Task: estimate the HSE06 result for Sr3CdSb2O9 (P-3m1).
Answer: computed energy gap 2.30 eV

Task: estimate the HSE06 result for Ti3Cu2In3 (P-62m) (+1.6% biaxial strain parallel to (0001)).
Answer: computed energy gap 0.00 eV

Q: What does HSEsol give for chalcopyrite AgAlTe2 (+3% biaxial strain parallel to (100))?
A: The computed energy gap is 1.86 eV.
Experiment gives unstrained AgAlTe2 (I-42d) a band gap of 2.27 eV.

Q: What does DSH give for CIN (P4/nmm) (on the lattice of CBrN)?
A: The computed energy gap is 6.69 eV.